First-principles data

Calculations on randomly placed Cl atoms on Mo sites in molybdenum [Im-3m] (3.0 for every 100 atomic sites of the perfect crystal) with PBEsol yield a volumetric mass density of 10.3 g/cm³ and a volume dilatation referred to a perfect lattice of as many sites (uncertain by no less than 0.5 percentage points) of -0.1 %.
Calculations on the etch step *TiF + HF(g) → *TiF-F + H (on 1 O) (HF splitting its H-F bond) on (110)-oriented rutile TiO2 whose fluorinated surface holds 5.2 terminal and 5.2 bridging F ligands per square nanometre (1.15 nm² surface cell) with HSE06-D3(BJ)//r²SCAN+rVV10 (remark: not checked against measurements; sensitive to the slab's thickness; the surface is metastable, as it has a lower form) yield an activation energy E_a, referenced to the adsorbed state of 1.37 eV, an energy of the TS referenced to the separated reactants of 1.13 eV, a barrier height for the reverse reaction of 0.25 eV and a maximum energy climb along the reaction path, from any state to a later one of 1.37 eV.
With r²SCAN molecular dynamics, we obtain for one impact of a neutral 25 eV Ar atom on β-Si3N4(0001) with 6.0 NH2/nm² and 6.0 NH/nm² after substituting F for 4.0 NH2/nm² (incident along the normal, aimed at a point 0.1 Å from the highest Si atom, on a line that passes 0.54 Å from H 0.8 Å above the top and 0.95 Å from N at the top, slab at 0 K) (remark: the total energy wasn't well conserved; one trajectory, not a mean) a maximum recoil energy of any Si target atom of 1.54 eV, a maximum recoil energy of any N target atom of 5.70 eV, a maximum recoil energy of any H target atom of 2.77 eV and a maximum recoil energy of any F target atom of 0.40 eV.
Calculations on AlCl2I(ads) on Ni2Al3(10-11) with Al termination with detailed balance with unit sticking on rev-vdW-DF2 (remark: this method missed its lab check on binding energies) yield a log₁₀ of the desorption rate coefficient in s⁻¹ at 200 °C of -11.0, a log₁₀ of the desorption rate coefficient in s⁻¹ at 300 °C of -6.2 and a log₁₀ of the desorption rate coefficient in s⁻¹ at 400 °C of -2.8.
Calculations on migration of the C interstitial in osmium [P6_3/mmc] (CH4/H2 atmosphere with 1 bar of each gas, along the fastest direction [001], extrapolated from the dilute regime assuming no compound forms) with r²SCAN + harmonic transition-state theory (remark: this method missed its lab check on diffusivities) yield a log₁₀[Φ/(atoms m⁻¹ s⁻¹)] at 100 °C of -47.1, a log₁₀[Φ/(atoms m⁻¹ s⁻¹)] at 400 °C of -13.8 and a log₁₀[Φ/(atoms m⁻¹ s⁻¹)] at 800 °C of 1.9.
With r²SCAN with HSE06 band edges, we obtain for interstitial Ag in ferroelectric LiNbO3 [R3c] (remark: a lower state may be missing; a charge may not be stable; the guest may have taken a host atom's site) a zero-phonon line for electron capture in charge state +2 of 3.10 eV, a relaxation energy for electron capture in charge state +2 of 1.07 eV, a mean phonon energy ħω for electron capture at q = +2 of 54 meV, a classical nonradiative multiphonon (NMP) barrier for electron capture in charge state +2 of 0.95 eV and a luminescence band width at 300 K for capture of an electron by the defect with charge +2 of 0.64 eV.
With RPBE//rev-vdW-DF2, we obtain for the splitting of CH3* into CH2* and H* on the (211) face of iridium already carrying 8.2 CH3 per square nanometer (surface cell area 1.09 nm²) (remark: the barrier may be too high, as the path starts above the reactants' lowest state) a forward barrier E_a,fwd, referenced to the adsorbed reactant of 0.64 eV and a ΔE_a,app (covered − clean), with gas-phase reference states of 2.17 eV.
With HSE06, we obtain for N on O's site near the interface of amorphous Al2O3 on amorphous InGaZn4O7 (2.3 Å into the amorphous Al2O3 from interface 1, at a site bonded to 4 Al) (remark: one site in one model; this method missed its lab check) a 14N isotropic hyperfine interaction at the main spin-bearing atom, charge state 0 of 24.3 MHz.